Simulation summary

DFT (r2SCAN) gives IrRh5Mg6 in Immm a plasma frequency of 6.75 eV, a rms Fermi velocity of 7.60 ×10⁵ m/s, a resistivity times mean free path of 8.44 ×10⁻¹⁶ Ω m², a lowest plasma frequency of 6.61 eV, a highest plasma frequency of 6.84 eV and a resistivity times mean free path along best axis of 8.17 ×10⁻¹⁶ Ω m². DFT (r2SCAN) gives Ag5Sn2 in C2/c a plasma frequency of 4.89 eV, a rms Fermi velocity of 7.84 ×10⁵ m/s, a resistivity times mean free path of 17.4 ×10⁻¹⁶ Ω m², a lowest plasma frequency of 4.54 eV, a highest plasma frequency of 5.22 eV and a resistivity times mean free path along best axis of 16.1 ×10⁻¹⁶ Ω m². r2SCAN+rVV10 predicts that ZnSn4Sb5 in R3m has a plasma frequency of 1.93 eV, a rms Fermi velocity of 4.37 ×10⁵ m/s, a resistivity times mean free path of 63.0 ×10⁻¹⁶ Ω m², a lowest plasma frequency of 1.87 eV, a highest plasma frequency of 1.95 eV and a resistivity times mean free path along best axis of 58.1 ×10⁻¹⁶ Ω m². DFT (r2SCAN) predicts that GaMg5Y6 in Cmmm has a plasma frequency of 2.80 eV, a rms Fermi velocity of 2.79 ×10⁵ m/s, a resistivity times mean free path of 18.9 ×10⁻¹⁶ Ω m², a lowest plasma frequency of 2.60 eV, a highest plasma frequency of 3.09 eV and a resistivity times mean free path along best axis of 15.7 ×10⁻¹⁶ Ω m². DFT (r2SCAN) gives Al3AuNi2Zr3 in P-62m a plasma frequency of 2.63 eV, a rms Fermi velocity of 3.07 ×10⁵ m/s, a resistivity times mean free path of 23.3 ×10⁻¹⁶ Ω m², a lowest plasma frequency of 2.07 eV, a highest plasma frequency of 3.48 eV and a resistivity times mean free path along best axis of 12.2 ×10⁻¹⁶ Ω m². DFT (r2SCAN) gives CoFeZr6 in Amm2 a plasma frequency of 2.23 eV, a rms Fermi velocity of 2.18 ×10⁵ m/s, a resistivity times mean free path of 23.2 ×10⁻¹⁶ Ω m², a lowest plasma frequency of 1.50 eV, a highest plasma frequency of 3.16 eV and a resistivity times mean free path along best axis of 12.3 ×10⁻¹⁶ Ω m². DFT (r2SCAN) predicts that Rh3Mg4 in I4/mmm has a plasma frequency of 5.69 eV, a rms Fermi velocity of 6.78 ×10⁵ m/s, a resistivity times mean free path of 10.7 ×10⁻¹⁶ Ω m², a lowest plasma frequency of 5.50 eV, a highest plasma frequency of 5.78 eV and a resistivity times mean free path along best axis of 10.1 ×10⁻¹⁶ Ω m². DFT (r2SCAN) predicts that Sn3Ag2Sr2 in C2/m has a plasma frequency of 3.83 eV, a rms Fermi velocity of 5.72 ×10⁵ m/s, a resistivity times mean free path of 21.3 ×10⁻¹⁶ Ω m², a lowest plasma frequency of 3.70 eV, a highest plasma frequency of 3.97 eV and a resistivity times mean free path along best axis of 19.7 ×10⁻¹⁶ Ω m².